Relaxed structures from a DFT study of a recoiling As atom in InGaAs2; CuAu-ordered zinc blende structure, bonded to 2 Ga and 2 In, 144-atom cell at 0 K, 56° from pointing at a bonded neighbour, on a line that passes 1.2 Å from the In atom 4.8 Å ahead

They can include metastable forms, forms that only their symmetry keeps from distorting, and reference structures, such as a clean host or a free molecule. Many lattices were held, and may come from another functional. Learned potentials proposed many of the starting structures, and made any amorphous part.

A supercell after a recoil (72 As, 36 Ga and 36 In atoms), relaxed in r2SCAN:
144
Lattice="12.4592 0 11.8422 0 12.4592 11.8422 -12.4592 0 11.8422" pbc="T T T"
As -2.026 0.036 4.331
In 4.266 0.047 5.792
In 0.11 4.146 5.792
In -4.059 0.058 5.983
As 0.372 1.995 7.352
As 4.318 2.101 7.436
As -4.466 2.296 7.393
As 0.079 6.242 7.408
Ga -2.032 6.474 8.704
Ga 6.34 2.122 8.84
Ga 2.136 6.256 8.818
Ga -1.337 1.347 8.853
Ga 2.331 2.05 8.858
Ga -6.439 2.155 8.907
As -3.24 2.546 9.489
As 6.303 0.038 10.2
As 10.386 0.043 10.18
As 2.144 4.159 10.171
As 6.301 4.193 10.213
As 2.102 8.336 10.183
As -2.042 8.456 10.161
As -10.344 0.056 10.256
As -6.257 4.223 10.29
As -2.138 4.594 10.258
As -6.405 0.162 10.401
In -4.089 0.167 11.658
In 0.042 4.16 11.74
In 8.353 0.049 11.824
In 4.213 4.199 11.802
In 0.026 8.358 11.783
In -4.178 4.402 11.906
In -8.6 0.495 12.238
In -7.901 3.685 12.362
As -3.958 2.202 13.322
As 4.179 6.321 13.345
As 0.085 2.101 13.368
As 4.221 2.101 13.392
As 8.322 2.128 13.417
As 0.012 6.249 13.353
As 0.048 10.408 13.411
As -4.149 6.418 13.521
Ga -10.28 1.827 14.39
Ga -6.189 2.399 14.403
Ga 2.154 2.098 14.748
Ga 2.11 6.225 14.712
Ga 6.243 6.327 14.721
Ga 2.16 10.333 14.746
Ga -1.971 2.134 14.757
Ga 6.269 2.137 14.786
Ga 10.381 2.099 14.781
Ga -2.028 6.296 14.792
Ga -2.009 10.406 14.803
Ga -6.226 6.369 14.87
As -6.225 0.245 15.897
As -10.276 3.965 15.966
As 2.134 0.014 16.115
As -2.015 0.055 16.108
As -6.152 4.24 16.109
As -2.003 4.206 16.128
As 2.123 4.172 16.102
As 10.43 4.187 16.128
As 6.223 4.253 16.088
As 2.133 8.266 16.104
As 6.256 8.421 16.062
As 2.179 12.412 16.052
As 6.305 0.087 16.202
As -2.001 8.346 16.202
As -6.179 8.426 16.222
In -4.18 0.131 17.588
In 8.311 4.36 17.64
In 0.134 12.349 17.638
In 0.058 0.043 17.722
In 4.181 0.057 17.749
In -8.264 4.166 17.654
In -4.091 4.22 17.713
In 0.066 4.175 17.73
In 4.177 4.205 17.733
In 4.21 8.329 17.704
In 8.312 8.408 17.673
In 0.113 8.231 17.759
In -8.255 8.364 17.803
In -4.095 8.4 17.8
As 8.318 10.507 19.229
As -4.09 2.131 19.287
As 0.028 2.111 19.335
As 4.03 2.137 19.327
As -8.246 6.228 19.306
As -4.082 6.275 19.336
As 4.199 6.27 19.339
As 8.297 6.358 19.307
As 0.107 10.327 19.314
As 4.229 10.433 19.268
As 0.124 6.18 19.408
As -8.268 10.457 19.371
As -4.114 10.462 19.453
Ga 10.392 10.495 20.613
Ga -2.042 2.098 20.667
Ga -2.003 6.142 20.697
Ga -6.169 6.264 20.683
Ga 6.236 6.276 20.739
Ga -1.958 10.129 20.671
Ga -10.345 10.449 20.72
Ga 2.185 10.365 20.679
Ga 6.288 10.438 20.655
Ga 2.035 2.149 20.784
Ga 2.207 6.14 20.828
Ga -6.249 10.526 20.822
As -6.18 8.361 22.046
As -1.999 4.119 22.076
As -2.01 8.155 22.093
As 2.168 8.301 22.074
As 6.282 8.374 22.052
As 2.211 12.438 22.06
As -1.822 12.009 22.203
As 2.368 4.086 22.301
In -0.012 0.008 23.612
In 0.122 4.143 23.637
In -8.275 8.431 23.606
In 8.36 8.396 23.645
In -4.083 4.207 23.661
In 4.233 8.245 23.686
In 0.088 8.287 23.666
In -4.11 8.378 23.66
In 4.266 12.441 23.679
In 0.238 12.379 23.777
As -0.064 2.065 25.222
As -4.104 6.292 25.25
As -8.271 10.531 25.191
As -4.093 10.52 25.172
As 4.228 6.142 25.277
As 0.074 6.214 25.264
As 0.104 10.318 25.33
As 4.248 10.359 25.279
As 8.373 10.448 25.282
Ga -6.184 10.523 26.538
Ga 2.158 6.164 26.633
Ga -2.013 6.279 26.601
Ga -2.049 10.435 26.585
Ga 2.184 10.347 26.661
Ga 6.307 10.463 26.666
As 2.172 8.267 28
As -2.035 8.36 27.962
In 0.063 8.361 29.539
As 0.052 10.43 31.158

A supercell after a recoil (72 As, 36 Ga and 36 In atoms), relaxed in r2SCAN:
144
Lattice="12.4592 0 11.8422 0 12.4592 11.8422 -12.4592 0 11.8422" pbc="T T T"
As -2.03 0.017 4.284
In 0.154 4.122 5.74
In 4.25 0.059 5.786
In -4.095 0.021 5.891
In 0.062 0.006 5.854
As 0.116 2.101 7.423
As 4.231 2.109 7.43
As 0.122 6.228 7.363
As -4.104 2.1 7.489
Ga -1.979 2.103 8.747
Ga -1.978 6.373 8.697
Ga 2.174 2.098 8.817
Ga 6.293 2.121 8.813
Ga 2.153 6.248 8.803
Ga -6.153 2.07 8.908
As 10.38 0.026 10.145
As -1.893 4.315 10.087
As -2.014 8.382 10.14
As 2.149 0.026 10.187
As 6.279 0.039 10.174
As -6.265 4.214 10.162
As 2.171 4.177 10.179
As 6.311 4.192 10.188
As 2.135 8.315 10.19
As -10.319 0.037 10.252
As -6.54 0.096 10.368
As -2.899 2.125 11.507
In -4.157 4.489 11.602
In 0.071 0.006 11.791
In 4.221 0.018 11.793
In 8.341 0.032 11.784
In 0.108 4.198 11.798
In 4.24 4.203 11.791
In 0.049 8.346 11.774
In -7.948 3.764 12.202
In -8.704 0.527 12.336
As 0.123 2.102 13.39
As 4.23 2.11 13.381
As 8.333 2.106 13.383
As -4.073 6.318 13.438
As 0.078 6.272 13.389
As 4.219 6.302 13.374
As 0.055 10.411 13.38
As -3.904 2.147 13.642
Ga -6.337 2.416 14.317
Ga -10.319 1.835 14.429
Ga 6.286 6.286 14.747
Ga 2.173 2.091 14.754
Ga 6.282 2.121 14.757
Ga 10.385 2.092 14.757
Ga 2.159 6.234 14.754
Ga -6.188 6.314 14.794
Ga -1.969 6.267 14.783
Ga -2 10.399 14.764
Ga 2.136 10.358 14.761
Ga -1.816 2.123 14.934
As -6.226 0.249 15.897
As -10.241 3.988 15.916
As 2.163 0.01 16.116
As 6.291 0.049 16.128
As -6.136 4.215 16.078
As 2.173 4.165 16.122
As 6.301 4.203 16.117
As 10.447 4.173 16.11
As 2.13 8.293 16.116
As -6.164 8.384 16.133
As 6.267 8.389 16.083
As 2.125 12.436 16.094
As -1.959 0.006 16.185
As -1.937 4.235 16.204
As -2.01 8.335 16.165
In -4.174 0.109 17.591
In -8.249 4.163 17.634
In 4.218 0.047 17.736
In -4.081 4.195 17.708
In 4.239 4.165 17.733
In 8.374 4.18 17.721
In -8.249 8.338 17.716
In 4.205 8.343 17.703
In 8.345 8.364 17.669
In 0.127 0.02 17.767
In 0.143 4.206 17.778
In 0.091 8.276 17.751
In -4.111 8.362 17.751
As 8.325 10.471 19.219
As -4.096 2.114 19.285
As 0.104 2.113 19.344
As 4.228 2.108 19.349
As -8.238 6.234 19.272
As -4.083 6.267 19.318
As 4.203 6.266 19.3
As 8.352 6.287 19.276
As -8.276 10.414 19.315
As 0.074 10.383 19.298
As 4.22 10.443 19.264
As 0.137 6.233 19.417
As -4.169 10.434 19.372
Ga -2.011 2.106 20.647
Ga 6.263 6.3 20.647
Ga -2.027 10.286 20.615
Ga 6.287 10.434 20.637
Ga 10.404 10.448 20.6
Ga -2.002 6.218 20.688
Ga -6.17 6.266 20.665
Ga -10.314 10.415 20.724
Ga 2.157 10.408 20.662
Ga 2.159 2.115 20.755
Ga 2.227 6.181 20.809
Ga -6.277 10.48 20.766
As -1.99 4.155 22.041
As -6.184 8.351 22.047
As 6.305 8.36 22.018
As -1.968 12.364 21.967
As -2.014 8.283 22.058
As 2.167 8.331 22.052
As 2.352 4.09 22.25
In -4.307 12.3 23.468
In -0.017 0.004 23.569
In 0.118 4.141 23.613
In -4.073 4.185 23.634
In -4.103 8.339 23.648
In 0.082 8.311 23.642
In 4.245 8.272 23.634
In -8.26 8.418 23.64
In 8.385 8.364 23.617
As -0.064 2.058 25.188
As 0.075 6.222 25.222
As 4.25 6.159 25.218
As -4.087 6.261 25.237
As 0.088 10.395 25.233
As 4.238 10.378 25.219
As 8.381 10.422 25.236
As -8.282 10.536 25.21
As -4.094 10.421 25.263
Ga 2.169 6.176 26.571
Ga -2 6.257 26.587
Ga -1.978 10.431 26.596
Ga 2.17 10.386 26.593
Ga 6.3 10.441 26.597
Ga -6.222 10.503 26.588
As -2.008 8.343 27.946
As 2.166 8.287 27.922
In 0.095 8.355 29.519
As 0.081 10.397 31.173
